Simulation summary

a-Zn0.73Hf0.19In0.08O1.23 by r²SCAN+rVV10 (remark: a learned potential made the glass) -> dens. 6.61 g/cc
a-Al0.61Sr0.39O1.31 by r²SCAN+rVV10 (remark: a learned potential made the glass) -> mass density ρ_m 3.603 g/cc, modulus of elasticity in tension 86.338 GPa, average cation coordination number 5.090, average bond length d_avg 2.192 Å, formation energy E_f -3.256 eV atom⁻¹